Calculated properties

With r2SCAN+D3(BJ)-ATM, we obtain for K$_{5}$CuSb$_{2}$ [#166] (+2.4% biaxial strain in the (0001) plane) a wavenumber of the lowest-lying optical phonon at the Brillouin zone centre (negative if imaginary) of 35.92 cm⁻¹, a mean clamped-ion dielectric constant of 5.815 and a long-wavelength refractive index n$_{∞}$ averaged over polarisation directions of 2.411.
With optB88-vdW, we obtain for cubic perovskite BiGaO$_{3}$ a Voigt–Reuss–Hill shear modulus of 93.97 GPa, an E$_{Hill}$ of 238.5 GPa, an elastic constant C$_{11}$ of 289.9 GPa, an elastic constant C$_{12}$ of 113.0 GPa and an elastic constant C$_{44}$ of 97.82 GPa.